Simulation summary

| formula | case | method | remark | result |
|---|---|---|---|---|
| substrate-free ZrO$_2$ film 8 cation layers thick, cut parallel to the (110) plane of the monoclinic P21/c crystal | with 3 × (O replaced by NH) on each face per 39 Å² cell | r²SCAN+rVV10 | not checked against measurements; sensitive to the arrangement of H; the k-mesh can miss a band edge | mean IE of the two faces 5.11 eV; E$_{ea}$ averaged over the two sides 1.39 eV; computed band-gap energy (counting any surface states) 3.72 eV |
| 4H-silicon carbide | Be substituting for C ($\mathrm{Be_{C}}$), on the quasi-cubic site of C, net spin 1 μB at charge +3 and 0 μB at charge +2 | DD-r²SCAN | it has rearranged away from the named sites; a lower electronic state was found; such values missed their lab check | vertical optical emission energy, conduction band to defect, charge +3 before capture 1.79 eV; E$_{opt}$ (vertical), electron photoionization to the conduction band from charge +2 3.20 eV; E$_{em}$^vert (h⁺ capture, initial q = +2) 0.31 eV; vertical absorption energy for exciting a valence band electron to the defect at charge +3 1.71 eV |